clean h-La₂O₃(0001) surface, ordered monolayer of the sulfonic acid C12H26O3S (R-SO3H → RSO3* + H*, R = dodecyl, H* on a surface anion), packing density 4.99 molecules/nm², 2 per supercell | rev-vdW-DF2 (remark: this kind of calculation missed its lab check; such tilts were far too large; includes a rearrangement of the surface) | average angle between the molecular tails and the surface normal: 40.5 degrees
amorphous Ta3N5, reaction Ta-N + H2 → Ta-H + H-N of one molecule with one Ta-N bond, at one 2.18 Å bond picked as typical, with the attacked Ta bonded to 6 N, and the leaving N to 3 Ta at angles of 92° and 95° to the bond | r2SCAN+rVV10 (remark: a learned potential made the glass; the attacked bond doesn't fully break) | zero-point energy (ZPE) contribution to the transition state energy, referenced to the isolated molecule and the empty glass: 0.12 eV
N diffusion along the coincidence interface of Ru(0001) with N-terminated wurtzite AlN(000-1), coincidence-site match of 4:3 surface cells, θ = 30°, AlN strain 0.5%, 0.5% | DFT (PBEsol) (remark: the same calculation in r2SCAN missed its lab check; an idealized interface) | relative stability of substitutional N (energy above the lowest-energy N state there): 0.16 eV | energy of the N interstitial relative to the lowest-energy N configuration there: 0.00 eV
gaseous CuCl(C2H4), name: chloro(ethylene)copper | CCSD(T)//ωB97X-D3(BJ) (remark: not checked against measurements; this method's vertical and adiabatic electronic energies are in an impossible order, so at least one is poor) | IP_vert: 9.76 eV | adiabatic ionization energy: 9.96 eV
a single Mn adatom on W(110) under 3% of biaxial compression | DFT (PBEsol) (remark: not checked against measurements) | lowest hopping diffusion barrier: 0.413 eV
amorphous Y2Si2O7, one Ne atom, at one cell's bottleneck, in a ring of 3 Y, 1 Si and 4 O atoms, centred 1.74 Å from the nearest atom of the undisturbed glass, closest contact Ne to O 2.27 Å | r2SCAN+rVV10 (remark: not checked against measurements; a learned potential made the glass; bonds of the glass change) | gas permeation barrier, taken as the maximum insertion energy along the easiest path through the glass with respect to the free gas: 1.54 eV | activation energy for diffusion, from the most stable site to the top of the easiest path through the glass: 1.54 eV | ZPE correction to the activation energy of permeation: 0.04 eV
AlAs (F-43m) with Si replacing 3.12% of the Al atoms (6.8×10²⁰ cm⁻³), neutral dopants on a regular lattice, r2SCAN cell of the dopant-free crystal, SOC off | LAK on r2SCAN geometries (remark: not checked against measurements) | EF − EC: 0.253 eV
rs-Zn₀.₆₇Mg₀.₃₃O with 4.17% Zr and 4.17% charge-compensating vacancies on the cation sites, unstressed, disorder represented by a single Zn₂₈Mg₁₆Zr₂O₄₈ quasirandom cell | r2SCAN+rVV10 (remark: not checked against measurements) | lattice constant a: 4.255 Å
amorphous InGaZnO_x (In/Ga/Zn molar ratio 2/3/1), H atom (neighbours Ga at 1.63 Å (which has 4 O); nearest O at 2.54 and 2.67 Å) at an O vacancy holding one H (charge +1; as H on metal; the missing O was bonded to 1 In and 2 Ga; nearest metals Ga at 1.6 Å, In at 2.5 Å, Ga at 2.8 Å, Ga at 2.8 Å and In at 3.2 Å) | HSE06 on r2SCAN geometries (remark: such values missed their lab check, which had only other elements; a learned potential made the glass; includes a lasting rearrangement of the glass) | ²H quadrupole coupling C_Q (eQV_zz/h): 0.065 MHz | quadrupolar asymmetry parameter ηQ: 0.07
amorphous ternary oxide containing indium and gallium in a mole ratio of 3 to 1, O atom (bonded to 2 In and 1 Ga at 1.88 to 2.13 Å), defect-free quenched configuration #8 | r2SCAN with semicore states (remark: such values missed their lab check; a learned potential made the glass) | ¹⁷O quadrupolar coupling constant C_Q: 3.49 MHz
GaN (P63mc) with Ca on 1.39% of the Ga sites (6.1×10²⁰ cm⁻³), periodic array of neutral dopants, at the undoped r2SCAN lattice, no spin-orbit coupling | r2SCAN meta-GGA (remark: not checked against measurements; its carriers are neither clearly free nor bound) | M_tot per dopant: 0.75 Bohr magnetons | local magnetic moment of Ca: 0.02 Bohr magnetons | magnetic moment on the neighbours of Ca: 0.26 Bohr magnetons
Al₂Pt [No. 225], fluorite structure, hydrostatically stretched to 2 GPa tension then sheared on (001) along [110], all other stresses relaxed, zero strain and stress at the stretched state | r2SCAN meta-GGA | Cauchy shear stress at 1.4% shear strain: 0.71 GPa | Cauchy shear stress at 3.5% shear strain: 1.68 GPa | Cauchy shear stress at 7% shear strain: 3.43 GPa | Cauchy shear stress at 10.5% shear strain: 5.06 GPa